Calculations on ZnSe (zinc monoselenide) (P63mc) (fixed ZnS cell) with PBE yield an avg. NN distance r_NN of 2.359 Å and a mean bond length between the Se site and its 4 nearest neighbours of 2.360 Å.